First-principles data

formula, case, functional, remark, ⁶⁹Ga isotropic hyperfine coupling [MHz], ⁶⁹Ga anisotropic hyperfine parameter b (A∥ = a + 2b) [MHz]
GaN, "Li–S complex (Li_Ga–S_N), charge +1, spin 1, about Cs symmetry, nucleus: Ga with 4 N at 1.93 to 1.94 Å, 1.94 Å from the atom with the most spin, mean of 4 alike", HSE06, the isotropic part lacks core polarization, -51.0, 0.50